Q: What does DFT-PBEsol give for ordered Ga0.5Al0.5P0.5As0.5 (Pmm2, No. 25)?
A: The average electron effective mass is 0.31 m₀.

Q: What does rev-vdW-DF2 give for a nanosheet of ordered PtS0.5Se1.5 (remark: doubtful)?
A: The average electron effective mass is 0.35 m₀.

Task: estimate the DFT-PBEsol result for ordered Hf0.75Zr0.25O2 (Amm2, No. 38).
Answer: average electron effective mass 0.85 m₀

Task: estimate the rev-vdW-DF2 result for tellurium dibromide (P42/mnm, No. 136) (under 1 GPa pressure).
Answer: average electron effective mass 0.34 m₀

Q: What does DFT-PBEsol give for cubic cadmium fluoride (-4.5% axial strain in the [110] direction)?
A: The average electron effective mass is 0.37 m₀.
In the lab, unstrained CdF2 (Fm-3m) shows an electron mass of 0.4 m_e.

Q: What does DFT-PBEsol give for AlScBi2O6 (C2/m, No. 12)?
A: The average electron effective mass is 0.22 m₀.

Q: What does DFT-PBEsol give for ordered Ba0.5Sr0.5ZrO3 (P4/mmm, No. 123)?
A: The average electron effective mass is 0.49 m₀.

Q: What does DFT-r2SCAN give for lutetium niobate (P-4m2, No. 115) (remark: doubtful)?
A: The average electron effective mass is 0.67 m₀.

Q: What does revPBE give for CsSnClI2 (Pmmm) (-1% uniaxial strain along [010])?
A: The average electron effective mass is 0.80 m₀.

Task: estimate the DFT-r2SCAN result for Na4GeO3 (Cc, No. 9).
Answer: average electron effective mass 1.62 m₀

Q: What does DFT-PBEsol give for witherite (barium carbonate)?
A: The average electron effective mass is 0.92 m₀.

Q: What does rev-vdW-DF2 give for GeBi3SbTe7 (P3m1, No. 156)?
A: The average electron effective mass is 0.11 m₀.

Task: estimate the DFT-r2SCAN result for Sn2PbBaO6 (P4/mmm, No. 123).
Answer: average electron effective mass 0.25 m₀

Task: estimate the DFT-PBE result for Sn3SrBa2O9 (Cmmm, No. 65).
Answer: average electron effective mass 0.15 m₀

Q: What does DFT-PBE give for InF3 (Pm-3m)?
A: The average electron effective mass is 0.41 m₀.

Task: estimate the DFT-PBE result for ordered SrZr0.5Hf0.5O3 (P4/mmm, No. 123) (in the Sr2ZrTiO6 lattice).
Answer: average electron effective mass 0.49 m₀

Q: What does DFT (LDA) give for ordered Ga0.8Al0.2As (I-4m2, No. 119)?
A: The average electron effective mass is 0.04 m₀.

Task: estimate the DFT-PBE result for Sn2PbCaO6 (Amm2, No. 38) (under 8 GPa pressure).
Answer: average electron effective mass 0.53 m₀

Q: What does DFT-PBEsol give for ordered In0.25Sc0.25Al0.5N (Pm, No. 6)?
A: The average electron effective mass is 0.25 m₀.

Q: What does DFT (LDA) give for fluorite-type barium chloride?
A: The average electron effective mass is 0.84 m₀.

Q: What does DFT-PBE give for ordered Sn0.5GeSi1.5N4 (Pm, No. 6)?
A: The average electron effective mass is 0.35 m₀.

Q: What does DFT-PBEsol give for Zn2CdMg3O6 (Cm, No. 8) ((001) in-plane biaxial strain of +2%)?
A: The average electron effective mass is 0.23 m₀.

Task: estimate the PBE+D3(BJ) result for ordered W0.25Mo0.75S1.5Se0.5 (P-6m2, No. 187) (+1.5% axial strain in the [11-20] direction) (remark: doubtful).
Answer: average electron effective mass 0.66 m₀

Q: What does RPBE give for In2O3 (P3121) (+0.5% biaxial strain in the (11-20) plane)?
A: The average electron effective mass is 0.13 m₀.
When unstrained In2O3 (cubic, Ia-3) is measured, the electron mass is 0.3 m_e.